Calculated properties

crystal	case	theory	distance from the W atom to its nearest neighbour, Zn (charge +3) [Å]	distance from the W atom to its nearest neighbour, Zn (charge +2) [Å]	distance from the W atom to its nearest neighbour, Zn (charge +1) [Å]	distance from the W atom to its nearest neighbour, Zn (charge 0) [Å]	distance from the W atom to its nearest neighbour, Zn (charge -2) [Å]
zinc-blende ZnTe	W_i center	HSE06	2.86	2.69	2.66	2.67	2.53